DFT results

At the r2SCAN + spin-orbit coupling level, In₂S₃ [Cmc2₁] shows a undoped Seebeck coefficient (a, 900 K) of -703 μV/K, a undoped Seebeck coefficient (b, 900 K) of -346 μV/K and a undoped Seebeck coefficient (c, 900 K) of -824 μV/K.
At the r2SCAN + spin-orbit coupling level, Ir₄Si₅ [P2₁/m] (remark: The undoped crystal's own electrons and holes change the coefficient by 10 μV/K or more up to 10²¹ per cm³ at 300 K, up to 10²¹ at 600 K and up to 10²¹ at 900 K, and the second set's often at heavier doping and lower temperature too. Those values, of which some even have their sign reversed, hang on the overlap, and on giving electrons and holes the same relaxation time. HSE06 gives these bands no gap) shows a undoped Seebeck coefficient (best conducting, 600 K) of 1 μV/K, a undoped Seebeck coefficient (best conducting, 900 K) of 1 μV/K and a undoped Seebeck coefficient (third, 300 K) of -6 μV/K.
At the r2SCAN + spin-orbit coupling level, CdCa₂As₂ [Cmc2₁] shows a undoped Seebeck coefficient (a, 600 K) of -417 μV/K, a undoped Seebeck coefficient (b, 600 K) of -362 μV/K and a undoped Seebeck coefficient (c, 600 K) of -531 μV/K.
According to r2SCAN + spin-orbit coupling, ZnHg₄Te₅ [R3m] (remark: The undoped crystal's own electrons and holes change the coefficient by 10 μV/K or more up to 10¹⁹ per cm³ at 300 K, up to 10¹⁹ at 600 K and up to 10²⁰ at 900 K, and the second set's often at heavier doping and lower temperature too. Those values, of which some even have their sign reversed, hang on the overlap, and on giving electrons and holes the same relaxation time. r2SCAN can close a real gap) has a undoped Seebeck coefficient (c, 300 K) of -97 μV/K, a undoped Seebeck coefficient (c, 600 K) of -107 μV/K and a undoped Seebeck coefficient (c, 900 K) of -95 μV/K.
At the HSE06 + spin-orbit coupling level, Rb₂As₃ [Fmmm] shows a undoped Seebeck coefficient (600 K) of 405 μV/K and a undoped Seebeck coefficient (900 K) of 281 μV/K.
At the HSE06 + spin-orbit coupling level, ZrAs₂ [Pnma] shows a undoped Seebeck coefficient (c, 900 K) of -10 μV/K.
According to r2SCAN + spin-orbit coupling, PdGeS3 [C2/m] (remark: The undoped crystal's own electrons and holes change the coefficient by 10 μV/K or more up to 10¹⁸ per cm³ at 900 K, and the second set's often at heavier doping and lower temperature too. Those values hang on the gap, and on giving electrons and holes the same relaxation time. r2SCAN usually makes a gap too narrow. HSE06 gives these bands a gap of 2.22 eV) has a undoped Seebeck coefficient (600 K) of -555 μV/K.
According to HSE, Ir₃SmB₂ [P6/mmm] has a undoped Seebeck coefficient (300 K) of -5 μV/K, a undoped Seebeck coefficient (600 K) of -10 μV/K and a undoped Seebeck coefficient (900 K) of -15 μV/K.